First-principles data

At the r2SCAN ΔSCF on r2SCAN+rVV10 geometries level, a surface W atom (bonded to 10 W, and to C and W of the adsorbate; 0.2 Å above the adsorbate-free surface's top heavy atom; one of 3 alike) beside reacted W(CO)6 (split into C5O5W (on W) and CO (on W)) on bare (110)-oriented tungsten surface (coverage 0.88 per nm²) (remark: its lab check passed, but had no case like this; other products may be lower) shows a core-level W 4f7/2 binding energy (from the Fermi level, calibrated to one measured line) of 31.33 eV, a core-level W 4f7/2 binding-energy shift (relative to the substrate's own line) of -0.06 eV, an initial-state part of the W 4f7/2 shift (relative to the substrate's own line) of -0.03 eV and a final-state (screening) part of the W 4f7/2 shift (relative to the substrate's own line) of -0.03 eV.
According to harmonic transition-state theory on RPBE//rev-vdW-DF2, scission of surface-bound IrCl(CO) into surface-bound IrCl and CO on the Al/Ir termination of IrAl(110) has a log10 of the forward rate constant in s⁻¹ (200 °C) of 0.9, a log10 of the forward rate constant in s⁻¹ (300 °C) of 3.0, a log10 of the forward rate constant in s⁻¹ (400 °C) of 4.4 and a log10 of the backward rate constant in s⁻¹ (300 °C, per site at unit coverages) of 0.9.
At the ωB97M-V/C-PCM//B3LYP-D4 level, the aqueous cleavage of the Ge-O bond of GeCl3-OGeH3 (a cluster model of GeO2) by F⁻ (3 further explicit waters, etchant at 1 mol/L, an alternative to the lowest path found, associative path) (remark: this method missed its lab check) shows a Gibbs energy barrier at 25 °C (largest rise from the reactants or any minimum reached first) of 49.7 kJ/mol.
At the r2SCAN on PBEsol geometries level, a random distribution of hafnium vacancies in hafnium nitride (HfN) (Fm-3m) (5.8 per 100 lattice sites, or 12% of the Hf sites) shows a density of states at the Fermi level of 0.21 states/(eV atom).
According to r2SCAN meta-GGA, a defect pair of a F-for-O substitution and a H interstitial (F(O)–H(i)) in α-Al2O3 (charge -2, C1 symmetry, local vibrational mode: the highest of 3, an asymmetric Al-H-Al stretch) has a share of the mode's kinetic energy (on the defect's H) of 0.98 and an angle of the motion from the c axis (for the defect's H) of 4 degrees.
At the HISS + transition-state theory with a kT/h prefactor level, a threefold-coordinated Si atom with one dangling bond and three Si neighbours, near the interface between HfO2 and Si(001) (0.6 Å into the Si from interface 1, the upper (001) face of Si against HfO2, total charge 0, reaction: Si-H → bare Si + H in a nearby bond) (remark: one path at one site in one model; the same calculation in HSE06 missed its lab check) shows a log10 of the zero-point-corrected forward rate per second (at 125 °C) of -20.0 and a log10 of the zero-point-corrected forward rate per second (at 400 °C) of -6.3.
At the r2SCAN-D4//ωB97X-D3(BJ) level, gas-phase Si(SiH3)F fragmenting into Si(SiH3) and atomic fluorine (remark: not checked against measurements) shows a bond dissociation energy at 0 K of 5.87 eV.
At the r2SCAN meta-GGA level, the 18 Zn atoms in a-InGaZnO (In:Ga:Zn = 2:1:1) (defect-free, quenched sample 3) (remark: such values missed their lab check; a learned potential made the glass) shows a mean size of the quadrupole coupling C_Q of ⁶⁷Zn (over all) of 22.7 MHz and a mean size of the quadrupole coupling C_Q of ⁶⁷Zn (over the 15 bonded to 4 O) of 20.7 MHz.